{"compound": "the gas-phase dissociation Mo(PhEt)(CO) → Mo(PhEt) + CO", "system": "PhEt: ethylbenzene", "method": "PBE0-D3(BJ)//ωB97X-D3(BJ)", "remark": "not checked against measurements", "dissociation energy at 0 K [eV]": 2.22}
{"compound": "amorphous InGaZnO4 of low density (5.53 g/cm³)", "system": "H atom (neighbours Zn at 1.69 Å (which has 3 O), In at 2.21 Å (5 O); nearest O at 2.69 and 2.71 Å) at an O vacancy holding one H (charge 0; as H on metal; the missing O was bonded to 1 In, 1 Ga and 1 Zn; nearest metals Zn at 1.8 Å, In at 2.4 Å, Ga at 2.8 Å, In at 3.2 Å and Zn at 3.4 Å)", "method": "HSE06 on r2SCAN geometries", "remark": "not checked against measurements; a learned potential made the glass; it may ionize in a larger cell; this form is never the stable one in HSE06", "¹H isotropic hyperfine coupling constant [MHz]": 24.3, "¹H HFCC (smallest-magnitude principal component) [MHz]": 22.2, "¹H HFCC (intermediate-magnitude principal component) [MHz]": 22.6, "¹H hyperfine interaction along the principal axis of strongest coupling [MHz]": 28.0}
{"compound": "amorphous Ga-Zn-O with Ga:Zn = 1:2", "system": "Ga atom (bonded to 4 O; 3.57 Å from the defect) at an O vacancy (charge 0; the missing O was bonded to 1 Ga and 2 Zn; nearest metals Ga at 1.5 Å, Zn at 1.6 Å, Zn at 2.0 Å, Ga at 3.1 Å and Zn at 3.6 Å)", "method": "LAK on r2SCAN geometries", "remark": "such values missed their lab check; a learned potential made the glass", "⁷¹Ga quadrupole coupling C_Q (eQV_zz/h) [MHz]": 12.2}
{"compound": "the gas-phase dissociative electron attachment e⁻ + GeF(NH2)3 → GeF(NH2)2⁻ + NH2", "method": "r2SCAN-D4//ωB97X-D3(BJ)", "remark": "not checked against measurements", "thermochemical threshold at 0 K [eV]": 1.50}
{"compound": "gaseous InMe2(CF3)", "method": "PBE0-D3(BJ)", "dipole moment μ [D]": 3.60, "energy of the highest occupied molecular orbital [eV]": -7.59, "theoretical HOMO–LUMO gap [eV]": 6.03, "zero point energy [kJ mol⁻¹]": 219.5, "molar entropy under standard conditions of pressure, 298 K [J/(mol K)]": 451, "calculated harmonic wavenumber of the strongest IR absorption band [cm^-1]": 1057}
{"compound": "Al replacing Si at the coincidence-lattice interface between Ti(0001) and Si-terminated CoSi2(111)", "system": "0.86 nm² of interface per solute atom, supercell with 7:12 surface cells, rotation angle 10.9°, in-plane strains in Ti of -2.2% and -2.2%", "method": "RPBE", "remark": "the same calculation in r2SCAN missed its lab check; an idealized interface, with no sites tried inside the Ti; the partner has distorted; the fracture surfaces are metastable; the interface was relaxed in a higher electronic state; the conductor would break within itself first", "Rice-Wang change in work of separation per solute atom, solute on the CoSi2 fracture surface (negative if embrittling) [eV]": 0.22}
{"compound": "α-cristobalite SiO2(101) with 4.9 Q3 silanols (single Si-OH) per nm²", "system": "reaction O-TaCl4* + AlMe3 → O-TaMeCl3* + AlMe2Cl (ligand swap with a co-reactant; following O-H* + TaCl5 → O-TaCl4* + HCl; the grafted Ta is bonded to one O and one OH of the surface), A = 1.63 nm² per surface cell", "method": "transition-state theory on ωB97M-V//r2SCAN+rVV10", "remark": "not checked against measurements; the products lie above the transition state", "log10 k_ads→TS (k in s⁻¹) at 100 °C": 9.7, "log10 k_ads→TS (k in s⁻¹) at 200 °C": 10.2, "log10 k_ads→TS (k in s⁻¹) at 300 °C": 10.5, "log10 k_ads→TS (k in s⁻¹) at 400 °C": 10.7}
{"compound": "F-43m SiGe containing 3.7×10²⁰ cm⁻³ of Bi_Si defects (1.56% of Si sites)", "system": "chemically ordered alloy, periodic neutral impurities, r2SCAN lattice of the undoped host, spin-orbit coupling neglected", "method": "HSE06 on r2SCAN geometries", "remark": "not checked against measurements", "Fermi energy measured from the bottom of the conduction band in the dopant-free host with as many added electrons and a uniform neutralizing background [eV]": 0.156}
{"compound": "GaAs", "space_group": "F-43m", "system": "substitutional Al on the Ga site at the (111) extrinsic stacking fault, defect charge of 0", "method": "r2SCAN (VASP)", "remark": "not checked against measurements", "segregation energy at the site closest to the fault plane (negative = bound) [eV]": -0.011, "change in the fault energy per 1% of sites (of the Ga sites, estimated for a dilute random solution) [mJ/m²]": -0.3}
{"compound": "zinc-blende GeSi", "space_group": "F-43m", "system": "Ta on Ge's site, ordered model, charge -1, 2 unpaired electrons, no free-carrier scattering, 1e20 defects/cm³", "method": "r2SCAN + T-matrix and Boltzmann transport", "remark": "this method missed its lab check on dopants that give free carriers; leaves out scattering by the defect's spin or reorientation; the real, disordered material conducts heat much less well", "average phonon-defect scattering rate at 0.5 THz [ns⁻¹]": 0.055, "average phonon-defect scattering rate at 1 THz [ns⁻¹]": 1.1, "average phonon-defect scattering rate at 1.5 THz [ns⁻¹]": 9.0, "average phonon-defect scattering rate at 2 THz [ns⁻¹]": 160, "average phonon-defect scattering rate at 3 THz [ns⁻¹]": 130, "average phonon-defect scattering rate at 4 THz [ns⁻¹]": 77}
{"compound": "[1-10] symmetric tilt grain boundary with (1 1 12) boundary plane in C11b WSi2", "method": "r²SCAN", "remark": "not checked against measurements", "GBE (grain boundary energy) [J/m²]": 2.700, "GB excess volume per unit area [angstrom]": 0.35}
{"compound": "substitutional Ag atom in the top layer of Ir(100)", "method": "RPBE on rescaled rev-vdW-DF2 geometries", "remark": "the same calculation in rev-vdW-DF2 missed its lab check on pure metals; the real surface reconstructs, unlike this one", "substitution energy of Ag for Ir relative to bulk Ag and bulk Ir [eV]": -0.13, "seg. energy (ref. like site at depth 3.8 Å, negative favors this site) [eV]": -1.59}
{"compound": "Cl on Se's site in free-standing monolayer 1T-SnSe2", "method": "dielectric-dependent range-separated hybrid r2SCAN", "favoured charge state q for E_F in the middle of the gap [e]": 1, "highest thermodynamically stable charge state [e]": 1, "most negative stable charge state [e]": 0.00}
{"compound": "pristine C54 TiSi2(001)", "system": "C atom (bonded to H, 2 C and Mg, and to Ti of the surface) of intact adsorbed MgCp2, adsorbed at a surface density of 0.64 × 10¹⁴ per cm²", "method": "r2SCAN on r2SCAN+rVV10 geometries", "remark": "the thin slab distorts; the surface is metastable, as it has a lower form; partly dissociated, with a bond stretched by over 18%", "ground-state q_Bader(C) [e]": -0.34, "q_Bader(C) with the core hole (hole charge included) [e]": -1.35, "Bader electrons gained by the adsorbate upon core-hole creation (overestimates the charge transfer)": 0.45}
{"compound": "fluorinated rutile SnO2(110) surface with F coverage of 9.3 nm⁻²", "system": "reaction Sn(HCOO)* + F* + HCOOH(g) → Sn(HCOO)2* + HF(g) at a top Sn atom (originally bonded to 5 O and 1 F), surface area of 1.29 nm² per cell", "method": "RPBE//r2SCAN+rVV10", "remark": "not checked against measurements; a state may be metastable; sensitive to the slab's thickness", "reaction energy of the ligand uptake step [eV]": 1.49}
{"compound": "zincite (ZnO)", "system": "chromium at the zinc position, charge +2, spin 1, about C3v symmetry, nucleus: Zn with 4 O at 1.93 to 2.13 Å, 3.27 Å from the atom with the most spin, mean of 3 alike", "method": "r2SCAN on HSE06 geometries", "eQV_zz/h (⁶⁷Zn) [MHz]": 27.1, "N↑ − N↓ in the atom's Voronoi cell [electrons]": 0.004}
{"compound": "dissociation of adsorbed HCOOH into adsorbed COOH and H on Ru(0001) with 1.3 preadsorbed ethylbenzene molecules per nm²", "system": "1.59 nm² cell, PhEt: ethylbenzene", "method": "r2SCAN+rVV10//rev-vdW-DF2", "remark": "not checked against measurements", "surface reaction energy ΔE, each adsorbate in its own cell [eV]": -1.25}
{"compound": "the gas-phase dissociation AlMe(SMe)⁻ → Al(SMe) + CH3⁻", "method": "ωB97M-V//ωB97X-D3(BJ)", "remark": "not checked against measurements", "ΔE of dissociation at 0 K [eV]": 3.02}
{"compound": "SrHgSn", "space_group": "P63mc", "system": "r2SCAN structure", "method": "HSE06 + Boltzmann transport with a constant mean free path", "remark": "not checked against measurements; its Fermi surface is small, so slight doping could change this greatly", "three-axis average of the transverse orbital MR at a field-mean free path product of 100 T nm [%]": 8.3, "three-axis average of the transverse orbital MR at a field-mean free path product of 1000 T nm [%]": 220, "orbital Δρ/ρ (B ∥ I, three-axis average, Bℓ = 100 T nm) [%]": 2.7, "orbital Δρ/ρ (B ∥ I, three-axis average, Bℓ = 1000 T nm) [%]": 25}
{"compound": "amorphous In-Ga-Zn oxide (In:Ga:Zn = 2:2:1)", "system": "In atom (bonded to 5 O; 3.52 Å from the defect) at interstitial H (charge +1; as a hydroxyl; nearest metals Ga at 2.4 Å, Zn at 2.5 Å, Ga at 2.5 Å, Ga at 2.8 Å and In at 2.9 Å)", "method": "HSE06 on r2SCAN geometries", "remark": "such values missed their lab check, which had only other elements; a learned potential made the glass; includes a lasting rearrangement of the glass", "¹¹⁵In quadrupole coupling C_Q (eQV_zz/h) [MHz]": 329}
{"compound": "amorphous In-Zn-O with In:Zn = 1:1", "system": "O atom (of those within 4 Å) whose 1s level changes most at interstitial H (charge -1)", "method": "r²SCAN", "remark": "such values missed their lab check; a learned potential made the glass; some sites may ionize in a larger cell; some sites include a lasting rearrangement of the glass; most sites probably have a lower form", "mean absolute ¹⁷O NQCC (C_Q) for the 3 sites with a first coordination shell of 3 In and 1 Zn [MHz]": 2.82}
{"compound": "wurtzite Al0.67Sc0.33N with Y on 8.33% of the cation sites", "system": "(0001) film at -3% biaxial strain, one quasi-random Al28Sc16Y4N48 cell, single domain", "method": "r2SCAN+rVV10", "remark": "not checked against measurements", "stiffness matrix element C11 [GPa]": 291, "stiffness matrix element C12 [GPa]": 162, "stiffness matrix element C13 [GPa]": 130, "stiffness matrix element C33 [GPa]": 258, "stiffness matrix element C44 [GPa]": 71}
{"compound": "amorphous In-Ga-O with In:Ga = 1:5", "system": "O atom (bonded to 3 Ga at 1.81 to 1.95 Å), defect-free, melt-quenched sample 2", "method": "LAK on r2SCAN geometries", "remark": "such values missed their lab check; a learned potential made the glass", "NQCC C_Q for ¹⁷O [MHz]": 5.82}
{"compound": "a free-standing (100) film of 6 cation layers cut from antipolar orthorhombic (Pbca) Hf0.5Zr0.5O2", "system": "indexed on a 10.0 × 5.2 × 5.1 Å cell, Hf and Zr in alternate planes, with 1 × (O replaced by 2 F) on each face per 27 Å² cell", "method": "LDA on r2SCAN+rVV10 geometries", "remark": "not checked against measurements", "E_surf (mean of both faces, relative to the crystal and free HF and H2O at 0 K) [J/m²]": 0.47, "E_form referenced to monoclinic P21/c bulk and free molecular HF and H2O at 0 K [meV per cation]": 158.0, "E_rel of the parent crystal (reference: bulk monoclinic P21/c) [meV per cation]": 26.8, "reaction energy relative to the bare film per O replaced by 2 F, consuming HF and releasing H2O (negative if favorable) [eV]": -2.609, "vacuum-level difference ΔE_vac between the two sides (absolute value) [eV]": 0.00}
{"compound": "clean Si-Co-Si trilayer-terminated CoSi2(111)", "system": "Al atom (bonded to 3 Cl, and to Co of the surface) of intact adsorbed AlCl3, adsorbed at a surface density of 0.91 × 10¹⁴ per cm²", "method": "r2SCAN+rVV10", "min. Al-Cl bond distance [angstrom]": 2.11, "longest Al–Cl bond length [angstrom]": 2.29, "Al–Co(surf) bond length [angstrom]": 2.36, "vertical position with respect to the top non-H surface atom prior to adsorption [angstrom]": 1.8}
{"compound": "co-substituted layered hexagonal Al0.67Sc0.33N (no buckling allowed) with Be at a cation fraction of 2.08% and O at an anion fraction of 2.08%", "system": "zero stress, one Al31Sc16BeN47O special quasirandom structure (SQS)", "method": "r2SCAN+rVV10", "volume per cation [Å³]": 21.75, "c/a ratio": 1.252}
{"compound": "Ba-doped antipolar orthorhombic Pbca ZrO2 with 6.25% Ba on the cation sites and 3.12% charge-compensating O vacancies on the O sites", "system": "zero stress, one Zr30Ba2O62 special quasirandom structure (SQS)", "method": "LDA", "remark": "not checked against measurements", "smallest pseudocubic lattice constant [angstrom]": 4.981, "intermediate pseudo-cubic cell parameter [angstrom]": 5.092, "largest of the three pseudocubic cell lengths [angstrom]": 5.252}
{"compound": "aqueous conversion of [LaF3(OH)(H2O)3]⁻ (distorted capped trigonal prismatic, singlet) to [LaF3(OH)]⁻ (tetrahedral, singlet)", "system": "mass-balanced with liquid-phase water", "method": "PBE0-D3(BJ)/SMD//B3LYP-D4 with no outer waters", "remark": "not checked against measurements", "standard Gibbs energy change (ΔG°, 25 °C) [kJ mol⁻¹]": -21.0}
{"compound": "third transition state in the aqueous cleavage of the Ge-Si bond of Ge(OH)2F-SiH3 (a cluster model of SiGe) by water", "system": "3 further explicit waters, in pure water, associative path; at this point: 2 H transfers", "method": "ωB97M-V/SMD//B3LYP-D4", "q_IAO(central Ge) [e]": 1.86, "leaving Si atom charge (IAO) [e]": -0.25}
{"compound": "a free-standing (01-11) film of 6 cation layers cut from hexagonal (P-3m1) La2O3", "system": "indexed on a 3.9 × 3.9 × 6.1 Å cell, 2×1 cell, with 3 H2O taken up on each face per 55 Å² cell", "method": "r2SCAN+rVV10", "remark": "this method missed its lab check", "E_surf (mean of both faces, relative to the crystal and free H2O at 0 K) [J/m²]": -0.33, "adsorption energy per H2O relative to the bare film (negative if favorable) [eV]": -1.432}
{"compound": "bare Cu(111) versus AlN(0001), with NH2 on three in four of the top Al atoms and NH3 on the rest", "system": "initial uptake of HfCl4 after the inhibitor 3-hexyne (100 Pa; a full layer wherever it stays), precursor at 10 Pa", "method": "transition-state theory on r2SCAN+rVV10 (no better than guessing on published processes)", "remark": "this method missed its lab check on sticking probabilities; first steps on ideal surfaces, not a film's selectivity; the limits are for a further step that takes 1 s or no time; this approach missed its lab check on selectivity; uptake on Cu(111) is rough", "minimum log10 ratio of the uptake rate on Cu(111) to that on AlN at 250 °C": -10.5, "minimum log10 ratio of the uptake rate on Cu(111) to that on AlN at 350 °C": -11.1, "upper bound of log_10(r_Cu(111)/r_AlN), r = uptake rate, at 250 °C": -0.1, "upper bound of log_10(r_Cu(111)/r_AlN), r = uptake rate, at 350 °C": -0.1}
{"compound": "cyclo[C(CH2CH3)(SiCl2)CHCHCHCH] adsorbate on the Si-terminated (111) surface of NiSi2", "method": "rev-vdW-DF2", "net Bader charge of the adsorbate [e]": -1.15, "work-function difference between the surface with and without the adsorbate, one adsorbate per 1.54 nm² [eV]": -0.20, "ω_max of the adsorbate (harmonic) [cm^-1]": 3095}